Calculated properties

| crystal | space group | system | theory | result |
|---|---|---|---|---|
| SnCdPb2Se4 | R3m | (11-20) slab, 10.5 Å thick film | HSE06 | electron affinity χ 3.94 eV |
| Al3In3P5As | P1 | silicon atom occupying an indium lattice site (site 2 of 3), 1 out of 6 | r²SCAN | substitution energy E_sub 1.42 eV |